Crystal & Space group & Case & Theory & Remark & Result \\
\hline
H interstitial in amorphous In-Ga-Zn-O (In:Ga:Zn = 5:1:6) & - & - & HSE06 (relaxed in HSE06) & a learned potential made the glass; not checked against measurements; leaves out levels buried in the valence band; some of its traps are shallow in r2SCAN, and may ionise in a larger cell & standard deviation over sites of the filled Kohn-Sham defect level (charge -1, as a hydroxyl beside two trapped electrons) 0.26 eV \\
gaseous PtO2⁺ & - & doublet, cation of: platinum dioxide & ωB97X-D3(BJ) & - & Hirshfeld partial charge on platinum 0.96 e; minimum Hirshfeld charge on a single O atom 0.01 e; most positive Hirshfeld charge on a single O atom 0.03 e; net Hirshfeld spin population at the Pt site 0.96; minimum O atomic spin population (Hirshfeld) -1.12; maximum Hirshfeld net spin (α − β) at any one oxygen centre 1.16 \\
zirconium tin carbide MAX phase & - & r2SCAN structure & HSE06 hybrid DFT & - & ρ₀λ product along a (constant mean free path approximation) 12.4 ×10⁻¹⁶ Ω m²; ρ₀λ product along c (constant mean free path approximation) 23.9 ×10⁻¹⁶ Ω m²; ρ0λ from the directionally averaged conductivity in the constant-mean-free-path approximation 14.8 ×10⁻¹⁶ Ω m² \\
amorphous In-Ga-Zn-O (In:Ga:Zn = 2:1:2) & - & O atom (of a hydroxyl; neighbours Ga at 1.91 Å (which has 4 O), Zn at 2.08 Å (5 O), In at 2.57 Å (6 O); H at 0.997 Å; 1.0 Å from the defect) at interstitial H (charge +1; as a hydroxyl; nearest metals Ga at 2.3 Å, Ga at 2.5 Å, Zn at 2.7 Å, Ga at 3.3 Å and In at 3.3 Å) & LAK ΔSCF on r2SCAN geometries & a learned potential made the glass; includes a lasting rearrangement of the glass; without the cell's charged background, about 0.2 eV higher per unit of positive charge & O 1s chemical shift in binding energy, referenced to the average of all O sites in the defect-free film 1.72 eV \\
bare Ru(0001) & - & reaction Ru(PhEt)(Et-chd) → Ru(PhEt)* + Et-chd* (Ru(PhEt)(Et-chd) = (1-ethyl-1,4-cyclohexadiene)(ethylbenzene)ruthenium) at a full inhibitor layer of aniline (bound by aniline → C6H6N* + ½ H2; 1.9 per nm²), 1.57 nm² cell & r2SCAN+rVV10 & an unconfirmed saddle; the inhibitors move aside, over an unknown barrier & shortest reacting Ru–C distance at the TS (of 5) 2.10 angstrom; longest reacting Ru–C distance at the TS (of 5) 2.89 angstrom; interatomic distance of the reacting Ru–Ru pair in the TS geometry 2.96 angstrom \\
the reaction SiHCl* → SiCl* + H* on Si-terminated CoSi2(111) & - & - & rev-vdW-DF2 & not checked against measurements & energy change of the surface reaction, each species adsorbed on its own -0.13 eV \\
amorphous InGaZnO4 & - & O atom (bonded to 2 In and 2 Zn; 3.24 Å from the defect) at interstitial H (charge -1; as H on metal; nearest metals Zn at 1.7 Å, Ga at 1.9 Å, In at 3.0 Å, In at 3.3 Å and Zn at 3.4 Å) & r2SCAN meta-GGA & not checked against measurements; a learned potential made the glass; usually not the lowest form at this charge; without the cell's charged background, about 0.2 eV higher per unit of positive charge; with the core hole its sign may differ & O 1s XPS binding energy shift (initial-state approximation) referenced to the mean of all O sites in the defect-free film -0.27 eV; ΔEB(O 1s, initial state) with respect to the same site in the defect-free cell -0.19 eV \\
amorphous SiO2 with 4.1 OH/nm² & - & reaction O-H* + Mo(NtBu)2(NMe2)2 → O-Mo(NtBu)2(NMe2)* + HNMe2 (Mo(NtBu)2(NMe2)2 = bis(tert-butylimido)bis(dimethylamido)molybdenum) at a full inhibitor layer of butylphosphonic acid (bound by BuPO3H2 + OH* → PC4H10O3* + H2O; 3.4 per nm²), less one molecule per cell,, 1.45 nm² cell & r2SCAN+rVV10 & not checked against measurements; one patch of a glass that a learned potential made; the slab has a lower form & energy change of reaction from isolated reactants to adsorbed products -0.29 eV; reaction energy between isolated reactants and isolated products 0.92 eV \\
wet-etch step in which aqueous H3O⁺ cleaves the Si-Si bond of the Si cluster model Si(SiH3)F2-SiH3 by acid hydrolysis & - & 3 further explicit waters, etchant at 1 mol/L, direct path with no adduct & r2SCAN-D4/SMD//B3LYP-D4 & this method missed its lab check; probably too high, as the hydronium must stay beside the bond & G_rel of the reactant complex (RC) at 25 °C, with the infinitely separated reactants set to zero 36.8 kJ mol⁻¹; Gibbs energy of the transition state relative to the separated reactants (Si-O forms, Si-Si breaks and H transfer, 25 °C) 146.8 kJ/mol; ΔG of the product complex vs. separated reactants (25 °C) -72.2 kJ mol⁻¹ \\
H/Si(110) (1 ML, one H on each top Si) & - & surface Si atom (bonded to 3 Si, and to O of the adsorbate; 0.1 Å above the adsorbate-free surface's top heavy atom) beside reacted acetylacetone (enol) (turned into C5H9O2 (with H from the slab, on Si)), coverage 0.80 per nm² & r2SCAN+rVV10 & other products may be lower & length of the shortest silicon–silicon bond 2.35 angstrom; max. Si-Si bond distance 2.36 angstrom; bond length between surface Si and adsorbate O 1.67 angstrom \\
amorphous In-Ga-Zn oxide (In:Ga:Zn = 4:2:3) & - & O atom (neighbours Ga at 1.93 Å (which has 5 O), Zn at 2.02 Å (5 O), In at 2.24 Å (6 O), In at 2.26 Å (6 O)), defect-free, quenched sample 2 & HSE06 ΔSCF on r2SCAN geometries & not checked against measurements; a learned potential made the glass & O 1s chemical shift in binding energy, referenced to the average of all O sites in the defect-free film -0.35 eV \\
ferroelectric LiNbO3 & R3c & interstitial N & DD-RSH-CAM & this charge state isn't settled & d_min(N–O), q = +5 1.22 angstrom; d_min(N–O), q = +2 1.33 angstrom; d_min(N–O), q = 0 1.28 angstrom; d_min(N–O), q = -1 1.41 angstrom; d_min(N–Nb), q = -3 2.06 angstrom \\
acetic acid adsorbed on aminated monoclinic HfO2(001), with 3.8 bridging NH2 and 3.8 bridging OH per nm² & - & coverage 0.95 per nm², intact & RPA@PBEsol//r2SCAN+rVV10 & not checked against measurements; the surface is metastable, as it has a lower form; at best metastable, as a reacted form is lower in r2SCAN+rVV10; a bond of the surface opens & E_slab+ads − E_slab − E_ads,free -1.07 eV \\
reaction of surface-bound MoI2 with one hydrogen adatom that leaves MoI and HI adsorbed on the Mo/N-terminated (001) face of beta-phase Mo2N & - & - & optB88-vdW//rev-vdW-DF2 & the same calculation in rev-vdW-DF2 missed its lab check; the program warned about an electronic state; probably too high; only an estimate, as no saddle converged & energy barrier measured from the isolated adsorbed reactants 2.26 eV \\
gas-phase ligand exchange Si(CH3)3(N(CH3)2) + AlH3 → SiH(CH3)3 + AlH2(N(CH3)2) & - & - & transition-state theory with Eckart tunneling on r2SCAN-D4//ωB97X-D3(BJ) & not checked against measurements; overstated, as the saddle lies below the reactants & decadic logarithm of the reaction rate constant in cm³ per molecule per second at 100 °C in the high-pressure limit -12.2; decadic logarithm of the reaction rate constant in cm³ per molecule per second at 200 °C in the high-pressure limit -12.7; decadic logarithm of the reaction rate constant in cm³ per molecule per second at 300 °C in the high-pressure limit -13.1; decadic logarithm of the reaction rate constant in cm³ per molecule per second at 400 °C in the high-pressure limit -13.3 \\
initially bare monoclinic ZrO2 (-111) surface after exchanging 1.5 O nm⁻² for 2 Cl apiece & - & 1.33 nm² cell & r2SCAN+rVV10 & - & mean net atomic charge (Bader) before modification, surface Zr that gains 1 added Cl neighbours 2.65 e; mean Bader charge of surface Zr bonded to 1 added Cl, after modification 2.64 e; avg. Zr-O back bond length, surface before modification, intact bonds, surface Zr with 1 added Cl 2.168 angstrom; avg. Zr-O back bond length, modified surface, intact bonds, surface Zr with 1 added Cl 2.158 angstrom \\
Σ25 (430)[001] symmetric tilt grain boundary in CsCl-type NiAl & - & - & r2SCAN meta-GGA & may depend on the cell's size & r_void,max (void center to nearest nucleus) 2.12 angstrom \\
clean TiN(100) surface & - & Mo(C6H6)2 adsorbed on a full inhibitor layer of bis(dimethylamino)dimethylsilane (bound by SiMe2(NMe2)2 → SiC4H12N* + C2H6N*; 1.1 per nm²), 1.78 nm² cell & transition-state theory on optB88-vdW//r2SCAN+rVV10 & not checked against measurements; a structure isn't fully relaxed; its electronic state is in doubt; with estimated vibrations & Arrhenius E_des for intact molecular desorption at 250 °C 0.72 eV; decadic logarithm of the molecular desorption rate constant in s⁻¹ at 150 °C 7.8; decadic logarithm of the molecular desorption rate constant in s⁻¹ at 250 °C 9.5; decadic logarithm of the molecular desorption rate constant in s⁻¹ at 350 °C 10.6 \\
adsorbed H2O on Al/Sc-terminated Al3Sc(111) & - & - & r2SCAN+rVV10//rev-vdW-DF2 & the same calculation in rev-vdW-DF2 missed its lab check on binding energies & ΔG_ads (harmonic approximation, 200 °C, 10 Pa) 0.19 eV; ΔG_ads (harmonic approximation, 300 °C, 10 Pa) 0.39 eV; ΔG_ads (harmonic approximation, 400 °C, 10 Pa) 0.58 eV \\
SiO2 cluster model Si(OSiH3)(OH)2-OSiH3 in the intermediate state of its Si–O bond-breaking reaction with H2PO4⁻ in water & - & 3 further explicit waters, etchant at 1 mol/L, associative path; at this point: adduct & B3LYP-D4/C-PCM & - & internuclear distance of the scissile Si–O bond to the leaving group 1.669 angstrom \\
gaseous In(CF3)3 & - & name: tris(trifluoromethyl)indium & ωB97X-D3(BJ) & - & zero-point energy 1.090 eV \\
reaction 2 Ru(s) + B2H6(g) → 2 RuB(s) + 3 H2(g) & - & - & optB88-vdW//rev-vdW-DF2 & not checked against measurements & ΔE_elec of reaction -1.14 eV; reaction free energy at 200 °C with each gas at 1 bar -2.46 eV; reaction free energy at 300 °C with each gas at 1 bar -2.66 eV; reaction free energy at 400 °C with each gas at 1 bar -2.87 eV \\
theta-aluminum oxide & C2/m, #12 & V_Al center, in its lowest form at each charge & HSE06 hybrid DFT & a doubtful state; the supercell may bias an open shell's anisotropy; not checked against measurements & ε(-2/-3) − E_VBM at ΔV/V = -1.5% (hydrostatic) 2.518 eV; ε(-2/-3) − E_VBM at ΔV/V = +1.5% (hydrostatic) 2.491 eV; (-2/-3) charge transition level above the VBM at -2% biaxial strain in the (001) plane 2.422 eV; (-2/-3) charge transition level above the VBM at +2% biaxial strain in the (001) plane 2.514 eV; ε(-2/-3) − E_VBM under [100] uniaxial stress at -1% strain 2.487 eV; ε(-2/-3) − E_VBM under [100] uniaxial stress at +1% strain 2.519 eV \\
gas-phase dissociative ionization e⁻ + InH(NEtMe) → In(NEtMe) + H⁺ + 2 e⁻ & - & - & ωB97M-V//ωB97X-D3(BJ) & not checked against measurements & 0 K thermochemical limit for the reaction 14.55 eV \\